Computed values

harmonic transition-state theory on r2SCAN+rVV10//rev-vdW-DF2 run on surface reaction SiF2CH3_ads → CH3_ads + SiF2_ads over Ru(0001) (remark: the same calculation in rev-vdW-DF2 missed its lab check on barriers) finished: log10 of the rate constant of the forward reaction in s⁻¹ at 200 °C = 9.6, log10 of the rate constant of the forward reaction in s⁻¹ at 300 °C = 10.1, log10 of the rate constant of the forward reaction in s⁻¹ at 400 °C = 10.4, log10 of the reverse rate constant in s⁻¹ at 300 °C, per site at unit coverages = 6.6
harmonic transition-state theory on optB88-vdW//rev-vdW-DF2 run on conversion of surface-bound cyclo[CH(O)CHCHCHCH] to cyclo[CCHCH(O)CHCH] by O adatoms, with OH* as co-product, on Mo(321) (remark: the same calculation in rev-vdW-DF2 missed its lab check on barriers) finished: log₁₀(k_1/s⁻¹), forward step, per site with θ = 1 for each adsorbed reactant, T = 200 °C = -1.9, log₁₀(k_1/s⁻¹), forward step, per site with θ = 1 for each adsorbed reactant, T = 300 °C = 0.7, log₁₀(k_1/s⁻¹), forward step, per site with θ = 1 for each adsorbed reactant, T = 400 °C = 2.5, log10 of the reverse rate constant in s⁻¹ at 300 °C, per site at unit coverages = 6.0